DFT results

SevenNet-0+D3(BJ) (machine-learned potential) gives CdInAlO$_4$ [R3m] a single-crystal elastic constant C44 of 18.79 GPa, a Poisson's ratio ν$_H$ in the Hill approximation of 0.404, a polycrystalline longitudinal sound velocity of 5.697 km s⁻¹, an aggregate shear-wave velocity V$_S$ of 2.287 km s⁻¹ and a Debye temperature Θ$_D$ from the average sound velocity of 332.4 K. vdW-DF-C09 gives a Ti$_{Br}^{×}$ center in α-TiBr$_3$ (32-atom cell) a degree of spin polarisation around E$_F$ of 65.74 %, a total spin magnetic moment of the cell of 8.999 μ_B and a highest spin magnetic moment among all atomic sites of 1.272 μ_B.